L12 Co<sub>3</sub>V, As at the vanadium position (As<sub>V</sub>), 1 in 8
functional: r²SCAN+SOC
density of states within about 0.4 eV of the Fermi level: 0.817 states/eV per atom

AlZnLa in Imm2, neutral La vacancy (VLa) (site 2 of 2), 24-atom cell
functional: r2SCAN
remark: doubtful: the average over energy may be far from the value at the Fermi level itself, and can even change the other way
density of states within about 0.4 eV of the Fermi level: 0.505 states/eV per atom

Ga<sub>2</sub>CoMn in P4/mmm, neutral Mn vacancy (VMn), 32-atom cell
functional: r2SCAN
remark: doubtful
density of states within about 0.4 eV of the Fermi level: 0.520 states/eV per atom
spin polarisation near the Fermi level: -14.77 %
net spin moment of the cell: 17.9 μB
largest spin moment on one atom: 3.544 μB

W<sub>2</sub>Ta<sub>2</sub>SSe<sub>7</sub> in Pm, Sc at the W position (ScW) (next to 2 S and 4 Se), 1 in 8
functional: rVV10
density of states within about 0.4 eV of the Fermi level: 0.482 states/eV per atom

Al<sub>7</sub>Ni<sub>4</sub>Co<sub>3</sub> in P4mm
functional: LAK
remark: doubtful: a missing or small moment may come from starting with too little spin, or none
density of states within about 0.4 eV of the Fermi level: 0.469 states/eV per atom

tantalum disulphide in R-3m, Pt at the Ta position (PtTa), 12.5% Pt
functional: rVV10
density of states within about 0.4 eV of the Fermi level: 0.504 states/eV per atom

AlCa<sub>3</sub>O in Pm-3m
functional: PBEsol
density of states within about 0.4 eV of the Fermi level: 0.572 states/eV per atom

Pt<sub>4</sub>Co<sub>2</sub>CuFe<sub>2</sub> in C2/m
functional: PBEsol
density of states within about 0.4 eV of the Fermi level: 0.957 states/eV per atom
spin polarisation near the Fermi level: -36.10 %
largest spin moment on one atom: 2.738 μB
energy of mixing from Fe3Co2Pt4 and Cu3Co2Pt4 in the C2/m structure: 4.310 meV/atom

In<sub>3</sub>Y<sub>9</sub>N<sub>2</sub> in P-3m1, Fe at the In position (FeIn) (site 2 of 2), 1 in 6
functional: r2SCAN
density of states within about 0.4 eV of the Fermi level: 0.623 states/eV per atom
spin polarisation near the Fermi level: -17.09 %
net spin moment of the cell: 0.405 μB
largest spin moment on one atom: 3.253 μB

Al<sub>4</sub>Cu<sub>4</sub>La<sub>3</sub> in I-42m, Zn at the Cu position (ZnCu), 1 in 12
functional: PBEsol
density of states within about 0.4 eV of the Fermi level: 0.549 states/eV per atom

Nb<sub>2</sub>ZrSi<sub>2</sub>C<sub>5</sub> in P3m1, Sn at the C position (SnC) (next to 4 Nb), 1 in 20
functional: r²SCAN+SOC
density of states within about 0.4 eV of the Fermi level: 0.242 states/eV per atom

Ga<sub>5</sub>Pd in I4/mcm, Au at the Pd position (AuPd), 1 in 4
functional: PBEsol
remark: doubtful
density of states within about 0.4 eV of the Fermi level: 0.235 states/eV per atom

spinel VMg<sub>2</sub>O<sub>4</sub>
functional: PBEsol
density of states within about 0.4 eV of the Fermi level: 0.370 states/eV per atom
spin polarisation near the Fermi level: 99.85 %
shear modulus (Hill average): 76.35 GPa
Young's modulus (Hill average): 198.1 GPa
elastic constant C11: 244.4 GPa
elastic constant C12: 122.3 GPa

V<sub>2</sub>Ti<sub>5</sub>C<sub>3</sub> in R-3m, B at the C position (B<sub>C</sub>) (site 1 of 2), 1 in 12
functional: r2SCAN
remark: doubtful: the cells may differ in a second way, such as a distortion that only some of them made, so their differences needn't come from the stated change
density of states within about 0.4 eV of the Fermi level: 0.758 states/eV per atom

ordered BaSn<sub>0.75</sub>Ge<sub>2.25</sub> in Cm
functional: PBEsol
density of states within about 0.4 eV of the Fermi level: 0.428 states/eV per atom
shear modulus (Hill average): 30.22 GPa
Young's modulus (Hill average): 74.74 GPa
highest zone-centre vibration of the computed cell: 208.5 cm⁻¹
energy of mixing from BaGe3 and BaSn3 in the I4/mmm structure: 8.088 meV/atom
Poisson's ratio (Hill average): 0.236

Ag3BiSe4 in Pmn21, As substituting for Se (site 1 of 3), 1 in 16
functional: OFR2
density of states within about 0.4 eV of the Fermi level: 0.600 states/eV per atom

MnFe6Co in I4/mmm
functional: PBEsol
density of states within about 0.4 eV of the Fermi level: 1.058 states/eV per atom
spin polarisation near the Fermi level: 32.24 %
largest spin moment on one atom: 2.232 μB

InPt<sub>4</sub>Y<sub>2</sub>Ge<sub>3</sub> in C222, Sn at the Ge position (SnGe) (8-fold site), 1 in 9
functional: r2SCAN
density of states within about 0.4 eV of the Fermi level: 0.471 states/eV per atom

RhLaPF in P4/nmm, neutral P on the Rh site (PRh), 32-atom cell
functional: PBEsol
density of states within about 0.4 eV of the Fermi level: 0.403 states/eV per atom

HfNbV2C4 in R3m, B substituting for C (site 8 of 8), 12.5% B
functional: r2SCAN
density of states within about 0.4 eV of the Fermi level: 0.398 states/eV per atom

Ru<sub>2</sub>CaP<sub>2</sub> in I4/mmm, neutral C in an interstitial position (C<sub>i</sub>), 25-atom cell
functional: PBEsol
density of states within about 0.4 eV of the Fermi level: 0.349 states/eV per atom

Ir<sub>6</sub>MoV in P-6m2
functional: r2SCAN
density of states within about 0.4 eV of the Fermi level: 0.524 states/eV per atom

Ag2Cu in P3m1
functional: r²SCAN+SOC
density of states within about 0.4 eV of the Fermi level: 0.263 states/eV per atom

In<sub>7</sub>Co<sub>3</sub> in Im-3m, neutral In vacancy (VIn) (4-fold site), 40-atom cell
functional: r2SCAN
density of states within about 0.4 eV of the Fermi level: 0.475 states/eV per atom
spin polarisation near the Fermi level: -45.82 %
net spin moment of the cell: 14.85 μB
largest spin moment on one atom: 1.614 μB

Y2Pd6P3 in P31m, Ta substituting for Y, 1 in 6
functional: r²SCAN+SOC
density of states within about 0.4 eV of the Fermi level: 0.440 states/eV per atom

WNbS<sub>2</sub>Se<sub>2</sub> in Cm, neutral S on the Se site (SSe) (site 1 of 4), 24-atom cell
functional: r²SCAN+D3(BJ)
density of states within about 0.4 eV of the Fermi level: 0.400 states/eV per atom

CoCu<sub>2</sub>GeO<sub>5</sub> in C2/m
functional: PBEsol
density of states within about 0.4 eV of the Fermi level: 0.579 states/eV per atom
spin polarisation near the Fermi level: -35.41 %
largest spin moment on one atom: 2.468 μB

AlLa<sub>2</sub>Si in Pmc2<sub>1</sub>, Ge at the Si position (GeSi), 1 in 8
functional: HSEsol
density of states within about 0.4 eV of the Fermi level: 0.709 states/eV per atom

CaAuPb2 in P4/nmm
functional: PBEsol
density of states within about 0.4 eV of the Fermi level: 0.467 states/eV per atom

CaTi2O4 in Cmcm, Ga substituting for Ti, 1 in 12
functional: r2SCAN
density of states within about 0.4 eV of the Fermi level: 0.390 states/eV per atom

ordered PtSe<sub>1.5</sub>Te<sub>0.5</sub> in C2/m, Cr at the Pt position (CrPt) (next to 5 Se and 1 Te), 1 in 12
functional: r²SCAN+rVV10
density of states within about 0.4 eV of the Fermi level: 0.197 states/eV per atom
spin polarisation near the Fermi level: 2.22 %
net spin moment of the cell: 2.947 μB
largest spin moment on one atom: 3.002 μB

InIr<sub>2</sub>Zr in P4/mmm, Ta at the Zr position (TaZr), 1 in 8
functional: r²SCAN+SOC
density of states within about 0.4 eV of the Fermi level: 0.391 states/eV per atom